Computed values

PET-OMat-S (machine-learned potential) run on Zn2Cd3Se4Te in R3m, neutral vacant Zn site (VZn) (next to 4 Se), 40-atom cell, from the pure elements finished: formation enthalpy = 2.60 eV
mBJ run on NiMg5O6 in C2/m, neutral H interstitial defect (H_i), 36-atom cell finished: total spin moment ms of the cell = 5 μB, largest single-site spin moment (m_max) = 1.774 μB
BEEF-vdW run on Cr5BSi3 in P63/mcm, substitutional Nb impurity at the Cr site (NbCr) (8-fold site), 1 in 20 (remark: doubtful) finished: total spin moment ms of the cell = 9.313 μB
r²SCAN+D3(BJ)-ATM+SOC run on AgGe2As3 in Cc, (010) surface, 6.1 Å film (remark: doubtful: it includes the strain energy of another functional's geometry) finished: surface energy γ = 0.72 J m⁻²
hybrid DFT (HSE06) run on CaRhBi2 in P4/nmm (remark: doubtful: it includes the strain energy of another functional's geometry) finished: E_f = -0.58 eV per atom
hybrid DFT (HSE06) run on SnZn4Ge3N8 in P1 (remark: doubtful: it includes the strain energy of another functional's geometry) finished: energy of mixing ΔE_mix (reference states: ZnGeN2 and ZnSnN2, both in space group Pna21) = 11.43 meV atom⁻¹
DFT (LDA) run on Zn3CdSe3Te in R3m, substitutional In impurity at the Cd site (InCd), 1 in 4 (remark: doubtful: it includes the strain energy of another functional's geometry) finished: energy of substitution = 0.97 eV
SCAN+rVV10 run on AgNCO in R-3, Fe substituting for Ag, 1 in 6 (remark: doubtful: it includes the strain energy of another functional's geometry) finished: energy of substitution = 0.13 eV
r²SCAN+D3(BJ) run on InCuSe2 in C2 finished: calculated band gap = 0.49 eV [observed: InCuSe2 (chalcopyrite, I-42d): band gap = 1.02 eV (300 K)]
DFT (PBEsol) run on GaTa2 in I4/mmm finished: density of electronic states g(E) within roughly 0.4 eV on either side of the Fermi level = 0.778 states/eV per atom
vdW-DF2 run on Sb3AsS6 in Pmc21, sheet, 2 layers finished: cleaving energy = 0.37 J m⁻²
DFT (PBEsol) run on PtMo5Nb6 in Immm, (001) surface, 13.5 Å film finished: surface energy γ = 3.09 J m⁻²
HISS run on BiNiSe, (001) film, about 9 Å thick, with In for the outermost Bi finished: calculated band gap = 0.00 eV
HISS run on V7Ti5 in P-3m1, substitutional Zr impurity at the Ti site (Zr_Ti) (next to 6 V), 1 in 15 finished: density of electronic states g(E) within roughly 0.4 eV on either side of the Fermi level = 1.123 states/eV per atom
DFT (r2SCAN) run on Ir5W4Mg in P4/mmm, (110) surface, 7.9 Å film finished: density of electronic states g(E) within roughly 0.2 eV on either side of the Fermi level = 0.831 states/eV per atom
DFT (PBEsol) run on BaSi4O9 in P-6c2, Cd substituting for Si (6-fold site), 1 in 8 finished: energy of substitution = 9.23 eV